r²SCAN gives the (101) surface of Lu2Si2O7 (P41212) a γ$_{surf}$ of 1.4 J/m2.
r²SCAN predicts that Cs$_{2}$K$_{3}$Li$_{3}$BaMgNi$_{2}$As$_{4}$S$_{4}$ (P$\bar{1}$) has a net magnetic moment μ of 0.0 Bohr magnetons per atom.
r2SCAN+rVV10 with independent particles and HSE06's gap, at long wavelengths predicts that CaFe4(AsO4)2(SO4)4 (P-1) (gap: HSE06, wavelength: 589, thickness: 500) has a zero-frequency IPA refractive index n(0) of 1.79 and a Δn(ω→0) in the IPA of 0.052.
HSE gives La2AlBN4 (I-4) a calculated band gap E$_{g}$ of 2.4 eV.